First-principles data

Task: estimate the r2SCAN result for K₃LiIrO₄ (C2/m).
Answer: volumetric mass density 4.02 g/cc, decomposition energy (negative if stable) 105 meV per atom and atomization energy per atom 3.92 eV/atom

Q: What does r2SCAN give for YTi₂C₂ (P-3m1)?
A: The V/N is 14.5 Å^3/atom.

Q: What does r2SCAN give for YPt2Si (Cmcm)?
A: The volumetric mass density is 12.16 g/cc, the decomposition energy (negative if stable) is 18 meV per atom, the atomization energy per atom is 6.26 eV/atom and the density of states at the Fermi level is 0.29 per eV per atom.

Q: What does r2SCAN give for MgBe₂O₃ (Cc)?
A: The theoretical bandgap is 6.19 eV.

Task: estimate the r2SCAN result for TaNbOs (Cmmm).
Answer: magnetization M 0.00 μB per atom

Task: estimate the r2SCAN result for Zr₂Fe₃Ga (P6₃/mmc).
Answer: magnetization M 0.00 μB per atom

Task: estimate the HSEsol result for SrHI (P4/nmm).
Answer: theoretical bandgap 3.99 eV

Task: estimate the r2SCAN+U result for CaNi3O6 (C2/m).
Answer: max. atomic moment 1.65 μ_B, saturation magnetisation μ_0M_s 0.00 T and energy of the lowest non-ferromagnetic order relative to the ferromagnetic state -5 meV per magnetic atom

Task: estimate the r2SCAN result for CaCu5-type ThNi₅.
Answer: volumetric mass density 10.60 g/cc, decomposition energy (negative if stable) -56 meV per atom, atomization energy per atom 5.23 eV/atom and density of states at the Fermi level 0.78 per eV per atom

Q: What does HSE06 give for K₃Se₂ (P-6)?
A: The magnetization M is 0.00 μB per atom.

Task: estimate the PBE result for CaLa₂Te₄ (R-3m).
Answer: ΔEf -1.53 eV/atom

Q: What does r2SCAN give for YCo₆ (I4/mmm)?
A: The max. atomic moment is 1.95 μ_B, the saturation magnetisation μ_0M_s is 1.27 T, the absolute DOS spin polarization at EF is 64 % and the energy of the lowest non-ferromagnetic order relative to the ferromagnetic state is 116 meV per magnetic atom.